First-principles data

Within r²SCAN+rVV10, Fe replacing vanadium in Li3VOF5 (#1) (1 of 4 replaced) is found to have a M_tot per cell of 7 Bohr magnetons and a largest atomic spin magnetic moment of 3.051 Bohr magnetons. Within DFT (r2SCAN), a neutral Fe antisite on the Ga site in Cr2FeGaN (#123) (periodic cell with 30 atoms) is found to have a M_tot per cell of 47.19 Bohr magnetons. Within DFT (LDA), neutral interstitial As in In3NPAs (#8) (periodic cell with 36 atoms) (remark: doubtful: the moment doesn't fit the electron count, so bands are partly filled on this k-mesh) is found to have a M_tot per cell of 0.886 Bohr magnetons and a largest atomic spin magnetic moment of 0.395 Bohr magnetons. Within hybrid DFT (HSE06), Fe replacing Pd in PtPd6Ag (#225) (1 of 24 replaced) (remark: doubtful) is found to have a M_tot per cell of 14.34 Bohr magnetons. Ta replacing Sc (site 1 of 2) in C-type scandia (1 of 16 replaced) was studied in TM (remark: doubtful), where its M_tot per cell equals 1.918 Bohr magnetons. Within DFT (r2SCAN), Zr substituting for Mn in MnAl (Pm-3m) (1 in 16) (remark: doubtful) is found to have a M_tot per cell of 50.12 Bohr magnetons. Te replacing Br (next to 2 Na and 4 Tl) in NaTl3Br4 (#65) (25% Te-doped) was studied in TASK (remark: doubtful), where its M_tot per cell equals 0.334 Bohr magnetons and its largest atomic spin magnetic moment equals 0.140 Bohr magnetons. Mg replacing P (site 2 of 5) in BeP2 (beryllium diphosphide) (#15) (1 of 32 replaced) was studied in mBEEF, where its M_tot per cell equals 0.999 Bohr magnetons and its largest atomic spin magnetic moment equals 0.070 Bohr magnetons. P substituting for Se in Ag3TeSe3Br (R3m) (1 in 12) was studied in SCAN+rVV10, where its M_tot per cell equals 1 Bohr magnetons and its largest atomic spin magnetic moment equals 0.243 Bohr magnetons. Within DFT-PBEsol, Y substituting for Sr in Sr2MnCu3Ge4 (C222) (1 in 6) (remark: doubtful) is found to have a M_tot per cell of 9.469 Bohr magnetons. B substituting for Si (site 1 of 2) in keatite (SiO2) (P43212) (1 in 12) was studied in DFT-PBEsol, where its M_tot per cell equals 1 Bohr magnetons and its largest atomic spin magnetic moment equals 0.213 Bohr magnetons. A neutral Ge vacancy (site 7 of 10) in Ge5Si2 (Cm) (42-atom cell) was studied in DFT (LDA) (remark: doubtful), where its M_tot per cell equals 0.000 Bohr magnetons.